Calculated properties

1. boron carbide (space group R-3m): SCAN crystal density 1.12 g/cm3, density of states at the Fermi energy 0.22 per eV per atom; vs experiment: B4C (phase not stated): density 2.51 g/cm³ (ceramic, hot pressed, minor secondary phases, porosity below 0.1%)
2. Hg<sub>2</sub>Te (space group P3m1): r2SCAN+rVV10 crystal density 9.24 g/cm3, decomposition energy (negative if stable) 11 meV per atom, E<sub>coh</sub> 1.43 eV per atom, density of states at the Fermi energy 0.12 per eV per atom
3. In2TaO5 (space group P-1): r2SCAN meta-GGA calculated smallest direct gap 2.59 eV
4. B<sub>3</sub>NO<sub>6</sub> (space group P1): r2SCAN meta-GGA modulus of rigidity (G) 9 GPa, Young's modulus (Y) 22 GPa
5. Ti3CrC4 (space group I4/mmm): r2SCAN meta-GGA crystal density 5.16 g/cm3, decomposition energy (negative if stable) 58 meV per atom, E<sub>coh</sub> 6.68 eV per atom, density of states at the Fermi energy 0.34 per eV per atom
6. NbCo<sub>2</sub>BaN<sub>3</sub> (space group P2<sub>1</sub>/m): r2SCAN meta-GGA crystal density 6.70 g/cm3, decomposition energy (negative if stable) 104 meV per atom, E<sub>coh</sub> 5.27 eV per atom, density of states at the Fermi energy 0.31 per eV per atom
7. Ga<sub>5</sub>C<sub>4</sub> (space group P-1): r2SCAN meta-GGA average volume per atom 16.0 Å^3/atom
8. MgAgSb (space group F-43m): r2SCAN+rVV10 magnetic moment per atom 0.00 μB/atom
9. MgV2Se4 (space group Cm): r2SCAN+rVV10 maximum local magnetic moment 1.91 μB, saturation magnetic polarisation J<sub>s</sub> 0.33 T, abs(P(E<sub>F</sub>)) 100 %, FM stabilisation energy against the most favourable competing order 15 meV per magnetic atom
10. Al<sub>9</sub>Mn<sub>3</sub>Nb (space group P6<sub>3</sub>/mmc): r2SCAN meta-GGA average volume per atom 15.3 Å^3/atom
11. MnLi<sub>12</sub>O<sub>7</sub> (space group Pnma): r2SCAN+U maximum local magnetic moment 3.87 μB, saturation magnetic polarisation J<sub>s</sub> 0.00 T, FM stabilisation energy against the most favourable competing order -124 meV per magnetic atom
12. Mg<sub>3</sub>Li<sub>5</sub>GeN<sub>5</sub> (space group P1): r2SCAN meta-GGA crystal density 2.91 g/cm3, decomposition energy (negative if stable) 35 meV per atom, E<sub>coh</sub> 3.61 eV per atom
13. ReMn<sub>3</sub>N<sub>4</sub> (space group P-43m): r2SCAN meta-GGA (remark: the magnetic order is undecided) maximum local magnetic moment 3.52 μB, saturation magnetic polarisation J<sub>s</sub> 0.00 T, abs(P(E<sub>F</sub>)) 0.00 %
14. Mn<sub>2</sub>WB<sub>2</sub> (space group Cmmm): r2SCAN meta-GGA formation energy from the elements -0.34 eV per atom
15. Nb5Tc3O23 (space group R3): r2SCAN meta-GGA average volume per atom 15.0 Å^3/atom
16. Fe<sub>3</sub>MnNb<sub>2</sub>(21-30) (space group P6<sub>3</sub>/mmc): r2SCAN meta-GGA γ<sub>surf</sub> 2.67 J m-2